Calculated properties

formula, space group, case, method, result, lab value
rock-salt ZnO, "Fm-3m, no. 225", -, PBE, static k value 30, ZnO (P63mc): static permittivity 8.8 (longitudinal-mode transducer)
hexagonal WS2 (tungsten sulfide), "P6_3/mmc, no. 194", "two-dimensional (2D) nanosheet, 2L", rev-vdW-DF2, orientationally averaged effective hole mass (harmonic average) 0.875 m_e, -
orthorhombic NiGe, Pnma, "(100) surface, 8.1 Å film", LDA, specific surface energy 2.3 J m-2, -
orthorhombic ordered HfNi4As0.5P1.5, "Amm2, no. 38", -, PET-OMat-S (machine-learned potential), atomic volume 12 Å3/atom, -